According to DFT-HSE06, CaLaPdCu in F4̄3m, cubic has a density of states within about 0.2 eV of the Fermi level of 0.547 states/eV per atom, a mean Fermi velocity of 5.514 10⁵ m/s, a shear modulus (Hill average) of 22.85 GPa, a Young's modulus (Hill average) of 60.14 GPa, an elastic constant C11 of 88.28 GPa and an elastic constant C12 of 37.46 GPa. According to DFT-HSE06, Sc₃PTe₂ in I4/mmm, tetragonal has a density of states within about 0.2 eV of the Fermi level of 0.356 states/eV per atom, a shear modulus (Hill average) of 39.96 GPa, a Young's modulus (Hill average) of 99.36 GPa, an elastic constant C11 of 139.4 GPa, an elastic constant C12 of 59.92 GPa and an elastic constant C13 of 38.13 GPa. At the AM05 level, Ca₂RhAgGa in Imm2, orthorhombic shows a density of states within about 0.2 eV of the Fermi level of 0.481 states/eV per atom. According to DFT-PBEsol, ZnNiP in P4/nmm has a density of states within about 0.2 eV of the Fermi level of 0.406 states/eV per atom, a shear modulus (Hill average) of 59.18 GPa, a Young's modulus (Hill average) of 156.0 GPa, an elastic constant C11 of 215.8 GPa, an elastic constant C12 of 84.35 GPa and an elastic constant C13 of 104.8 GPa.